First-principles data

compound	space group	system	method	result
CaLa<sub>2</sub>Ru	P4/mmm	-	DFT (PBEsol)	compression modulus 35 GPa
BaAl<sub>2</sub>H<sub>2</sub>	P-3m1	-	mBEEF	atomic volume 18.9 A^3/atom
YLu<sub>3</sub>Sb<sub>2</sub>Se<sub>2</sub>	Cm	same cell size and shape as YLu<sub>3</sub>Sb<sub>2</sub>Te<sub>2</sub>	DFT (PBEsol)	lowest Γ-point phonon frequency excluding acoustic modes (imaginary reported as negative) 53.07 cm⁻¹
BaSrPd2Ag	C2	-	DFT (PBEsol)	atomic volume 24.6 A^3/atom